Calculated properties

Compound & Space group & Case & Theory & Remark & Result \\
\hline
MgCuAl$_{4}$O$_{8}$ & F$\bar{4}$3m, No. 216 & under uniaxial strain of -1% in the [001] direction & MACE-MPA-0 (machine-learned potential) & - & strain energy per atom 0.448 meV/atom; applied uniaxial stress (σ > 0 for tension) -1.452 GPa \\
wurtzite ZnSe & - & -1.5% equibiaxial strain in (0001) & Stillinger-Weber (force field) & - & strain energy per atom 3.525 meV/atom; half-trace of the in-plane stress tensor (compression negative) -1.685 GPa \\
Hg2SeTe & P-4m2 & -4.5% uniaxial strain along [001], other dimensions held & DFT (LDA) & - & strain energy per atom 12.11 meV/atom; applied uniaxial stress (σ > 0 for tension) -2.867 GPa \\
SnO & Pmn2$_{1}$, No. 31 & (010) plane strained biaxially by +1%, remaining dimensions unchanged & PBE+D3(BJ) & - & strain energy per atom 0.517 meV/atom; half-trace of the in-plane stress tensor (compression negative) 0.707 GPa \\
SnGeSeTe & Pmc2$_{1}$, No. 26 & -1% equibiaxial strain in (100) & DFT (LDA) & - & strain energy per atom 1.005 meV/atom; half-trace of the in-plane stress tensor (compression negative) -0.628 GPa \\
Nb$_{3}$VC$_{2}$ & P3m1, No. 156 & sheared by +4.5% between the [1$\bar{1}$00] and [11$\bar{2}$0] axes & MACE-MPA-0 (machine-learned potential) & - & strain energy per atom 10.08 meV/atom; shearing stress (τ) 5.395 GPa \\
YSc$_{3}$InN$_{5}$ & R3m, No. 160 & +2.4% equibiaxial strain in (0001) & SevenNet-0 (machine-learned potential) & - & strain energy per atom 15.21 meV/atom; half-trace of the in-plane stress tensor (compression negative) 7.994 GPa \\
Rb$_{2}$Mg$_{8}$YLuSb$_{8}$ & C2/m, No. 12 & +1% equibiaxial strain in (001) & PET-OMAD-S (machine-learned potential) & - & strain energy per atom 1.332 meV/atom; half-trace of the in-plane stress tensor (compression negative) 0.712 GPa \\
TaWSe4 & C2/m & +3% biaxial strain in the (100) plane & PBE+D3(BJ) & - & strain energy per atom 22.79 meV/atom; half-trace of the in-plane stress tensor (compression negative) 5.744 GPa \\
HfSSe & P2/m, No. 10 & -3% equibiaxial strain in (100) & PBE+D3(BJ) & doubtful & strain energy per atom 21.66 meV/atom \\
VSbO$_{5}$ & Amm2, No. 38 & sheared by +6.75% between the [001] and [010] axes & DFT (LDA) & - & strain energy per atom 0.978 meV/atom; shearing stress (τ) 0.649 GPa \\
RhCuAl$_{4}$ & I422, No. 97 & under uniaxial strain of +1% in the [110] direction & MACE-MPA-0 (machine-learned potential) & - & strain energy per atom 0.819 meV/atom; applied uniaxial stress (σ > 0 for tension) 1.726 GPa \\